r²SCAN predicts that Sn substituting for Zr (site 2 of 4) in Zr4NbC2N3 (R3m) (6.25% Sn) (remark: doubtful: the cells may differ in a second way, such as a distortion that only some of them made, so their differences needn't come from the stated change) has a density of states within about 0.4 eV of the Fermi level of 0.251 states/eV per atom. HSE gives the (110) surface of InGa2Sb3 (Cmc21) (8.6 Å film) a surface energy of 0.41 J/m². r²SCAN predicts that an ultrathin sheet of MoNbSe₄ has a density of states within about 0.4 eV of the Fermi level of 0.509 states/eV per atom. N12-SX predicts that Rb2CuAuCl6 (I4/mmm) has a computed smallest direct gap of 1.424 eV. LAK gives NbTa₂SbO₁₀ (Pm, No. 6) (remark: doubtful) a hole mass (harmonic mean over directions) of 4.862 m_e. r²SCAN gives GaIn₂BiS₆ (P2₁/m, No. 11) a volume of 23.9 Å³ per atom. BEEF-vdW gives Ca5Ga2N4 (Cmce) (remark: doubtful: it includes the strain energy of another functional's geometry) a formation energy of -0.77 eV per atom. r²SCAN predicts that TaReS4 (P-1) has a density of states within about 0.4 eV of the Fermi level of 0.285 states/eV per atom. r²SCAN predicts that the (11-20) surface of PdAu3In3Sn3 (P3m1) (6.7 Å film) has a work function of 4.35 eV. r²SCAN predicts that a (010) slab of Sn₂Au₃Pd₄ (C2/m, No. 12) (6.2 Å slab) (remark: doubtful) has a density of states within about 0.2 eV of the Fermi level of 0.333 states/eV per atom. HSE predicts that a thin film exposing the (100) face of RhRu₅Ta₆ (~12 Å slab cut parallel to {110} of the tetragonal parent structure, with Co occupying the outermost Ru sites) has a work function of 4.18 eV. HSE predicts that a (100) slab of Ga₂Rh₂Y (P4/nmm, No. 129) (6.3 Å slab) has a density of states within about 0.2 eV of the Fermi level of 0.330 states/eV per atom. rSCAN gives PdRb₂H₂ (I4/mmm, No. 139) (remark: doubtful: it includes the strain energy of another functional's geometry) a formation energy of -0.27 eV per atom. r²SCAN+D3(BJ) gives VCaNaO₄ (Cmcm, No. 63) a computed widest gap near the Fermi level of 4.090 eV and a computed gap between filled and empty levels of 4.090 eV. optB88-vdW predicts that Ti3Ru (Immm) (remark: doubtful: it includes the strain energy of another functional's geometry) has a formation energy of -0.43 eV per atom. GGA-PBEsol gives Pd₁₄MnNb (P4/mmm, No. 123) a lattice constant a of 5.493 Å and a lattice constant c of 7.743 Å.